DFT results

fcc Cu
functional: GGA-PBEsol
near-Fermi-level density of states (DOS, window half-width ≈ 0.2 eV): 0.298 states/eV per atom
mean Fermi velocity ⟨v<sub>F</sub>⟩: 10.94 10⁵ m/s
isotropic shear modulus μ (Hill approximation): 58.44 GPa
polycrystalline Young's modulus (Hill): 156.8 GPa
elastic constant C<sub>11</sub>: 205.2 GPa
elastic constant C<sub>12</sub>: 145.6 GPa
observed: shear modulus = 45.5 GPa (polycrystal, 291 K, worked, oscillation method), Young's modulus = 124 GPa (fcc), C11 = 176 GPa (single crystal, 0 K), C12 = 123.9 GPa (single crystal, 298 K)

PbGe (I-4m2)
functional: GGA-PBEsol
near-Fermi-level density of states (DOS, window half-width ≈ 0.2 eV): 0.502 states/eV per atom

VSSe (P6<sub>3</sub>mc), in the MoSSe lattice
functional: PBE+D3(BJ)
near-Fermi-level density of states (DOS, window half-width ≈ 0.2 eV): 0.419 states/eV per atom
spin polarisation in the vicinity of the Fermi level: -27.71 %
maximum atom-resolved spin moment: 0.768 μB

HgBa<sub>2</sub>CuO<sub>4</sub> (P4/mmm), (001) biaxial strain, ε<sub>∥</sub> = +3%, ε<sub>⊥</sub> = 0
functional: DFT-LDA
near-Fermi-level density of states (DOS, window half-width ≈ 0.2 eV): 0.094 states/eV per atom
strain energy: 19.77 meV atom⁻¹
mean in-plane stress σ<sub>∥</sub> (positive = tensile): 5.749 GPa

LaNiGa<sub>2</sub> (Cmmm)
functional: LDA (VWN)
near-Fermi-level density of states (DOS, window half-width ≈ 0.2 eV): 0.738 states/eV per atom

Ru2CoAg (Pmmm)
functional: GGA-PBEsol
near-Fermi-level density of states (DOS, window half-width ≈ 0.2 eV): 1.409 states/eV per atom
spin polarisation in the vicinity of the Fermi level: -11.12 %
maximum atom-resolved spin moment: 0.933 μB

La2ZnPbSi2 (Imm2), on the lattice of La2HgPbSi2
functional: optB88-vdW
near-Fermi-level density of states (DOS, window half-width ≈ 0.2 eV): 0.426 states/eV per atom

Co4BC (I422), no spin
functional: DFT-LDA
near-Fermi-level density of states (DOS, window half-width ≈ 0.2 eV): 1.571 states/eV per atom
energy difference ΔE relative to the calculation started from ferromagnetic (FM) order: 15.06 meV per Co atom

VRuO<sub>4</sub> (Cmmm)
functional: GGA-PBEsol
near-Fermi-level density of states (DOS, window half-width ≈ 0.2 eV): 0.586 states/eV per atom

EuGeN<sub>2</sub> (P3m1), +2.4% strain applied along the [1-100] axis
functional: GGA-PBEsol
remark: doubtful
near-Fermi-level density of states (DOS, window half-width ≈ 0.2 eV): 0.885 states/eV per atom
spin polarisation in the vicinity of the Fermi level: 86.51 %

NbC (P-6m2), in the NbN lattice
functional: PBE+rVV10L
near-Fermi-level density of states (DOS, window half-width ≈ 0.2 eV): 0.736 states/eV per atom
mean Fermi velocity ⟨v<sub>F</sub>⟩: 4.026 10⁵ m/s

1T-PtSe<sub>2</sub>, [1-100], [0001] shear strain component = +0.75%
functional: rVV10
near-Fermi-level density of states (DOS, window half-width ≈ 0.2 eV): 0.235 states/eV per atom
strain energy: 0.113 meV atom⁻¹
stress in shear: 0.212 GPa

MnRuCo2Pb2 (P-3m1), +1.5% uniaxial strain along [1-100]
functional: revPBE
near-Fermi-level density of states (DOS, window half-width ≈ 0.2 eV): 0.564 states/eV per atom
spin polarisation in the vicinity of the Fermi level: 16.08 %
maximum atom-resolved spin moment: 3.402 μB

A15 Cr<sub>3</sub>Ge, in the Cr<sub>3</sub>Si lattice
functional: GGA-PBEsol
near-Fermi-level density of states (DOS, window half-width ≈ 0.2 eV): 0.704 states/eV per atom
maximum atom-resolved spin moment: 0.000 μB

CoNiAl<sub>2</sub> (P4/mmm), (100) biaxial strain, ε = +1.2%
functional: LAK
near-Fermi-level density of states (DOS, window half-width ≈ 0.2 eV): 0.508 states/eV per atom
mean Fermi velocity ⟨v<sub>F</sub>⟩: 4.020 10⁵ m/s

PdNi (R-3m), (0001) biaxial strain, ε<sub>∥</sub> = +2%, ε<sub>⊥</sub> = 0
functional: WC
near-Fermi-level density of states (DOS, window half-width ≈ 0.2 eV): 1.625 states/eV per atom
mean Fermi velocity ⟨v<sub>F</sub>⟩: 2.806 10⁵ m/s
spin polarisation in the vicinity of the Fermi level: -79.95 %
maximum atom-resolved spin moment: 0.831 μB
strain energy: 16.48 meV atom⁻¹
mean in-plane stress σ<sub>∥</sub> (positive = tensile): 9.206 GPa

TiMo (Cmmm), +0.5% strain applied along the [010] axis
functional: DFT-LDA
near-Fermi-level density of states (DOS, window half-width ≈ 0.2 eV): 1.085 states/eV per atom
mean Fermi velocity ⟨v<sub>F</sub>⟩: 4.852 10⁵ m/s
strain energy: -0.113 meV atom⁻¹
uniaxial stress σ (positive in tension): 0.778 GPa

WP (P-6m2)
functional: PW91+SOC
near-Fermi-level density of states (DOS, window half-width ≈ 0.2 eV): 0.384 states/eV per atom
mean Fermi velocity ⟨v<sub>F</sub>⟩: 6.669 10⁵ m/s

V<sub>2</sub>FeAu (P4/mmm)
functional: GGA-PBEsol
near-Fermi-level density of states (DOS, window half-width ≈ 0.2 eV): 1.397 states/eV per atom
mean Fermi velocity ⟨v<sub>F</sub>⟩: 2.447 10⁵ m/s
spin polarisation in the vicinity of the Fermi level: 14.13 %
maximum atom-resolved spin moment: 1.138 μB

D022 TaAl<sub>3</sub> (I4/mmm), P = 4 GPa
functional: GGA-PBE
near-Fermi-level density of states (DOS, window half-width ≈ 0.2 eV): 0.154 states/eV per atom
mean Fermi velocity ⟨v<sub>F</sub>⟩: 3.518 10⁵ m/s

Cr<sub>3</sub>Si (Fm-3m)
functional: GGA-PBE
remark: doubtful
near-Fermi-level density of states (DOS, window half-width ≈ 0.2 eV): 0.721 states/eV per atom
mean Fermi velocity ⟨v<sub>F</sub>⟩: 2.542 10⁵ m/s
spin polarisation in the vicinity of the Fermi level: -31.34 %
maximum atom-resolved spin moment: 1.384 μB

CdSiN<sub>2</sub> (P-6m2), in the ZnSiN<sub>2</sub> lattice
functional: r²SCAN+D3(BJ)
near-Fermi-level density of states (DOS, window half-width ≈ 0.2 eV): 0.340 states/eV per atom
mean Fermi velocity ⟨v<sub>F</sub>⟩: 5.709 10⁵ m/s

Na<sub>5</sub>NiSO<sub>2</sub> (P4/mmm)
functional: GGA-PBEsol
near-Fermi-level density of states (DOS, window half-width ≈ 0.2 eV): 0.611 states/eV per atom
spin polarisation in the vicinity of the Fermi level: -100 %
maximum atom-resolved spin moment: 0.778 μB

SnSiGe2 (R3m), +1% biaxial strain in the (0001) plane
functional: DFT-LDA
near-Fermi-level density of states (DOS, window half-width ≈ 0.2 eV): 0.031 states/eV per atom
strain energy: 2.281 meV atom⁻¹
mean in-plane stress σ<sub>∥</sub> (positive = tensile): 1.499 GPa

FeB-type TiSi (Pnma), uniaxially strained by +3% along [100], zero transverse strain
functional: DFT-LDA
near-Fermi-level density of states (DOS, window half-width ≈ 0.2 eV): 0.326 states/eV per atom

TiPtSe<sub>4</sub> (P2/m), P = 2 GPa
functional: PBE+D3(BJ)
remark: doubtful
near-Fermi-level density of states (DOS, window half-width ≈ 0.2 eV): 0.282 states/eV per atom

bcc Fe (Im-3m)
functional: DFT-LDA
near-Fermi-level density of states (DOS, window half-width ≈ 0.2 eV): 0.953 states/eV per atom
mean Fermi velocity ⟨v<sub>F</sub>⟩: 4.310 10⁵ m/s
spin polarisation in the vicinity of the Fermi level: 39.55 %
isotropic shear modulus μ (Hill approximation): 120.0 GPa
polycrystalline Young's modulus (Hill): 311.2 GPa
elastic constant C<sub>11</sub>: 367.8 GPa
observed: shear modulus = 82 GPa (α bcc), Young's modulus = 197 GPa (bcc), C11 = 242 GPa (α, single crystal, 293 K, ultrasonic)

RuNiCu (I4mm), in the CoNiCu lattice
functional: SCAN
near-Fermi-level density of states (DOS, window half-width ≈ 0.2 eV): 1.022 states/eV per atom
mean Fermi velocity ⟨v<sub>F</sub>⟩: 3.343 10⁵ m/s

AgNSe3 (R3c)
functional: GGA-PBE
remark: doubtful
near-Fermi-level density of states (DOS, window half-width ≈ 0.2 eV): 0.406 states/eV per atom

NiCu7 (Cmmm)
functional: TPSS
near-Fermi-level density of states (DOS, window half-width ≈ 0.2 eV): 0.374 states/eV per atom

Nb<sub>2</sub>Cr<sub>2</sub>CN (P4mm), (001) biaxial strain, ε = -1.5%
functional: r²SCAN
near-Fermi-level density of states (DOS, window half-width ≈ 0.2 eV): 0.356 states/eV per atom
strain energy: 11.16 meV atom⁻¹
mean in-plane stress σ<sub>∥</sub> (positive = tensile): -10.97 GPa

CuO (P4<sub>2</sub>/mmc)
functional: r²SCAN
near-Fermi-level density of states (DOS, window half-width ≈ 0.2 eV): 0.551 states/eV per atom
mean Fermi velocity ⟨v<sub>F</sub>⟩: 2.971 10⁵ m/s